Calculated properties

An O atom (neighbours Ga at 1.80 Å (which has 4 O), Ga at 1.87 Å (4 O), Ga at 2.13 Å (6 O)) in amorphous Ga2O3 (defect-free, quenched sample 8, 1 eV broadening, energy scale calibrated to ZnO's measured peak) was studied in r²SCAN with half a core hole (remark: not checked against measurements; a learned potential made the glass), where its absolute height of the 1st of 2 peaks in the oxygen K-edge absorption spectrum equals 0.87 Mb and its O K-edge XAS peak cross-section (peak 2 of 2) equals 1.23 Mb.
Within r2SCAN, a Zn atom (with a share of the trapped electrons; neighbours O at 1.92, 2.03 and 2.09 Å; nearest metal Zn at 2.58 Å; 1.6 Å from the defect) at an O vacancy (charge 0; the missing O was bonded to 3 In and 2 Zn; nearest metals Zn at 1.6 Å, In at 1.9 Å, In at 2.4 Å, Zn at 2.4 Å and In at 2.7 Å) in amorphous oxide of In and Zn in the atomic ratio 1:2 (remark: such values missed their lab check; a learned potential made the glass; includes a lasting rearrangement of the glass; the sign means little, as η is near 1) is found to have a ⁶⁷Zn quadrupole coupling C_Q (eQV_zz/h) of -13.0 MHz and an asymmetry parameter η of the electric field gradient tensor of 1.
Within r²SCAN+rVV10, a single Al adatom on Si(100)-(2×1), with one OH and one H on each dimer, and every OH on the same side of the row (remark: this method missed its lab check on metal adatoms; the adatom is only metastable, as it can react with the surface; may depend on the cell and k-mesh) is found to have an atomic adsorption energy with respect to the isolated atom (negative means binding) of -1.789 eV.
Within r²SCAN+rVV10//rev-vdW-DF2, the reaction Al(dmap)Cl* → AlCl* + dmap* on Al-terminated Ni2Al3(10-11) (dmap: 1-dimethylamino-2-propoxide) (remark: this method puts whole depositions too far uphill) is found to have a reaction energy with each species adsorbed separately of 0.01 eV.
Within rev-vdW-DF2, the band of the antisymmetric C-H stretch of CH3 bonded to Si (the higher in wavenumber of 2 such; 2 modes per cell) at the reacting site after the step O-H* + O-SiMe2(NMe2)* → (O)2SiMe2* + HNMe2 (earlier: SiMe2(NMe2)2 binds at O-H and loses NMe2 as HNMe2) on hydroxylated α-Al2O3(0001), with 15.3 bridging OH per nm² (1.4 nm² cell) (remark: the product may have lower forms) is found to have a mean length of the bonds involved in the stretch of 1.098 angstrom.
the protonolysis reaction InCl$_{3}$ + CH$_{3}$C(O)OH → In(CH$_{3}$C(O)O)Cl$_{2}$ + HCl in the gas phase was studied in r²SCAN-D4//ωB97X-D3(BJ), where its ΔH$_{rxn}$ at 298 K equals -12.2 kJ/mol.
Within HSE06, a Si vacancy near the SiO$_{2}$/relaxed Si$_{0.5}$Ge$_{0.5}$(001) interface (Si$_{0.5}$Ge$_{0.5}$ side, 8.9 Å from interface 2, Ge_2Si_2 site, E$_{F}$ at Si$_{0.5}$Ge$_{0.5}$ VBM, Si chemical potential from Si) (remark: one site in one model; a nearby site is lower; a lower state of another sort isn't counted; not checked against measurements) is found to have a formation energy of the defect with charge q = -3 of 5.63 eV.
Within transition-state theory with Eckart tunneling on r²SCAN-D4//ωB97X-D3(BJ), the gas-phase reaction Sn(CH$_{3}$O)(CH$_{3}$)$_{3}$ + CH$_{3}$OH → Sn(CH$_{3}$O)$_{2}$(CH$_{3}$)$_{2}$ + CH$_{4}$ (remark: the same calculation in ωB97M-V missed its lab check on rates) is found to have a base-10 logarithm of the limiting high-pressure rate constant k$_{∞}$ in cm³ molecule⁻¹ s⁻¹ at 100 °C of -27.7, a base-10 logarithm of the limiting high-pressure rate constant k$_{∞}$ in cm³ molecule⁻¹ s⁻¹ at 200 °C of -25.0, a base-10 logarithm of the limiting high-pressure rate constant k$_{∞}$ in cm³ molecule⁻¹ s⁻¹ at 300 °C of -23.2 and a base-10 logarithm of the limiting high-pressure rate constant k$_{∞}$ in cm³ molecule⁻¹ s⁻¹ at 400 °C of -21.8.
a polar Pca2_1 HfO$_{2}$(001) slab between the (110) faces of two tungsten electrodes shorted together (8 cation planes thick, bcc W strained to fit the film, abrupt single-domain model, polarization counted from cubic fluorite, with 1/2 O removed for each outermost cation at its top interface, polarized toward the top interface) was studied in LDA on r²SCAN+rVV10 geometries (remark: not checked against measurements; includes any change in the interface's reconstruction), where its energy relative to the stoichiometric interface (O$_{2}$ reference at 0 K, uncorrected) equals 4.99 eV per O removed.
Within HSE06 ΔSCF on r²SCAN geometries, an In atom (neighbours O at 2.06, 2.07, 2.09 and 2.09 Å; H at 1.86 Å; nearest metal Ga at 3.21 Å; 1.86 Å from the defect) at interstitial H (charge -1; as H on metal; nearest metals In at 1.9 Å, In at 2.0 Å, Ga at 2.7 Å, In at 3.1 Å and Zn at 3.2 Å) in amorphous In-Ga-Zn-O (In:Ga:Zn = 2:3:1) (remark: not checked against measurements; a learned potential made the glass; usually not the lowest form at this charge; includes a lasting rearrangement of the glass; without the cell's charged background, about 0.2 eV higher per unit of positive charge) is found to have a ΔBE(In 3d) relative to the In mean in the defect-free film of -0.40 eV.
Within optB88-vdW//rev-vdW-DF2, the reaction Ni(EtCp)2* → Ni(cyclo[C(CHCH3)CHCHCHCH])(EtCp)* + H* on Al/Ni-terminated NiAl(110) precovered with 7.3 CH3 per nm² (lateral cell area: 1.64 nm²) (remark: the same calculation in rev-vdW-DF2 missed its lab check on clean surfaces' barriers) is found to have an activation barrier relative to the adsorbed reactant of 1.14 eV, an energy of the activated complex relative to the reactant in the gas phase of 0.18 eV and a transition-state energy relative to that on the clean surface, both referenced to the gas phase of 0.36 eV.
Within PBEsol, the band of the antisymmetric C-H stretch of CH3 bonded to Si (6 modes per cell) at the reacting site after the step N-H* + SiMe3(NMe2) → N-SiMe3* + HNMe2 on amorphous Si$_{3}$N$_{4}$ slab bearing 4.3 NH$_{2}$ and 4.3 NH per square nanometer of surface (A$_{cell}$ = 1.2 nm²) (remark: one small patch, and a learned potential made the glass; the product may have lower forms) is found to have a mean length of the bonds involved in the stretch of 1.104 angstrom.
Within r2SCAN, Hf1 O2 in Pca2$_{1}$ (polar orthorhombic, axes b < c < a, shear on the (110) plane along [001], other stress components relaxed) (remark: not checked against measurements; the functionals may not fail in the same way) is found to have an engineering shear strain γ at the ideal shear strength of 8.8 %.
polar orthorhombic (Pca21) Hf0.5Zr0.5O2 with Lu on 6.25% of the cation sites and compensating vacancies on 1.56% of the O sites (clamped to the polar phase's (111) plane at -2% biaxial strain, in its own lowest orientation, one quasi-random Hf15Zr15Lu2O63 cell) was studied in LDA (remark: not checked against measurements), where its relative energy (polar Pca2_1 film = 0) equals -0.7 meV per formula unit.
Within rev-vdW-DF2, the band of the Si-O stretch of OH bonded to Si (mixed with the bend of OH bonded to Si; motion of the slab's own bonds; the lower in wavenumber of 2 such; 2 modes per cell) at the reacting site after the step Ru(chd)(CO)3 → Ru(chd)(CO)2* + CO (chd = 1,3-cyclohexadiene) on α-cristobalite SiO2(101) with 4.9 single silanols per nm² (1.6 nm² cell) (remark: such values missed their lab check in r2SCAN+rVV10; the product may have lower forms) is found to have an intensity-weighted band center in the harmonic approximation of 898 cm-1.
Be on Al's site next to Ge on Al's site in wurtzite AlN in P63mc (in its lowest form at each charge) was studied in DD-r²SCAN (remark: not checked against measurements), where its P$_{min}$ (q = 0), lowest principal value of the elastic dipole tensor P$_{ij}$ (P > 0 for expansion) equals -6.0 eV, its intermediate principal elastic dipole component, charge 0 (sign convention: positive = expansive) equals -5.6 eV and its largest principal value of the elastic dipole tensor in charge state 0 (positive for lattice expansion) equals -4.8 eV.